First-principles data

r2SCAN run on monoclinic ordered Ga₀.₃₇₅Al₀.₆₂₅P₀.₆₂₅As₀.₃₇₅ (space group Cm), Si incorporated on the Al sublattice (site 2 of 5), Si doping level: 10% finished: theoretical widest gap in the density of states around E_F = 1.400 eV, theoretical HOMO-LUMO energy gap ΔE_HL = 0.000 eV
PBEsol run on ilmenite CdSnO3 (space group R-3), In substituting for Cd, 1 in 8 finished: theoretical widest gap in the density of states around E_F = 0.897 eV, theoretical HOMO-LUMO energy gap ΔE_HL = 0.000 eV [measured: undoped CdSnO3 (ilmenite, R-3): band gap = 3.07 eV]